Computed values

At the PBEsol level, stannite-type Cu2HgSnS4 (-3% uniaxial deformation along [100]) shows a strain-induced change in total energy of 2.395 meV per atom and a uniaxial stress (+ tensile, − compressive) of -1.138 GPa.

At the rSCAN level, BeHgCdS3 (Imm2) shows a harmonic average of the effective mass of holes over crystal directions of 0.360 m0.

At the MACE-MPA-0 (machine-learned potential) level, WCoCu4 (F-43m) shows a lowest zone-centre optic mode frequency (negative when imaginary) of 62.35 1/cm.

In the lab, TiSe2 (hexagonal, P-3m1) at ambient pressure shows a density of 5.26 g/cm³. According to r2SCAN+D3(BJ), titanium diselenide (TiSe2) (R-3m) (at 4 gigapascals) has an a-axis lattice constant of 3.467 Å, a unit-cell parameter c of 18.78 Å, a density ρ of 5.243 g/cc, a mean nearest-neighbour distance of 2.518 Å and a minimum Ti–neighbor distance d_min of 2.518 Å.